According to revPBE, a 2D slab of Ge₂CrWTe₆ (remark: doubtful: it includes the strain energy of another functional's geometry) has a ΔE_mix vs. isostructural 2D GeCrTe₃ and 2D GeWTe₃ of -12.66 meV/atom.